AM05 run on Y3ScHf4Ag4 (space group Cm) (remark: doubtful: it includes the strain energy of another functional's geometry) finished: alloy formation enthalpy from the Cmcm parent compounds ScHfAg and YHfAg = 7.494 meV per atom